Computed values

## gallium aluminum nitride (GaAl2N3) [Cc]
MS-B86bl results
remark: doubtful: it includes the strain energy of another functional's geometry
enthalpy of formation: -1.00 eV atom⁻¹

## Li6Nb2PO6 [P1], middle pair
HSE06 hybrid DFT results
remark: doubtful: the moment doesn't fit the electron count, so bands are partly filled on this k-mesh
calculated maximum gap around the Fermi energy: 0.763 eV
calculated occupied-unoccupied gap: 0.000 eV
net spin magnetic moment per cell: 1 μ_B
largest local spin magnetic moment μ_spin: 0.170 μ_B

## L21 Ni2MnIn, (110) facet, d_slab = 4.2 Å
DFT (PBEsol) results
net magnetic moment μ: 1.14 μB per atom

## TaNb2Al intermetallic [P4/mmm], substitutional manganese on the tantalum site (Mn(Ta)), 1/8 substitution
r2SCAN meta-GGA results
a: 3.373 Å
unit-cell parameter c: 6.050 Å
doped-site bond distance d_avg, averaged over the 14 nearest neighbours: 2.987 Å
atomic volume change ΔΩ/Ω_0: -1.255 %

## Pd2AgCu5 [I4/mmm], neutral Ag vacancy, 32-atom cell
OFR2 results
DOS within ~0.4 eV of E_F: 0.381 states/eV per atom

## HfZr2STe5 [Cm]
HSE03 results
calculated bandgap energy: 0.00 eV

## V2MnPd6 [C2/m], (001) surface, 7.7 Å film
SevenNet-l3i5 (machine-learned potential) results
γ_surf: 1.38 J/m²

## lanthanum palladium aluminum silicide (La2Pd4Al3Si) [P-4m2], substitutional indium on the palladium site (In(Pd)) (site 2 of 3), 1/16 substitution
HSE06 hybrid DFT results
energy of substitution: 1.19 eV

## potassium silver gold sulfide (K2AgAuS2) [C2/m], (100) facet, d_slab = 12.1 Å
HSE06 hybrid DFT results
calculated lowest direct bandgap: 2.929 eV

## zirconium titanium cobalt silicide (ZrTi2Co2Si3) [Cmcm]
HSE12s results
calculated bandgap energy: 0.00 eV

## Sc6SiTe5 [C2/m]
DFT (PBEsol) results
remark: without LO-TO splitting
ω_max(Γ): 369 cm-1

## barium calcium phosphide (BaCa2P2) [P-3m1], (10-11) facet, d_slab = 10.8 Å
vdW-DF2 results
ionization potential (IP): 3.57 eV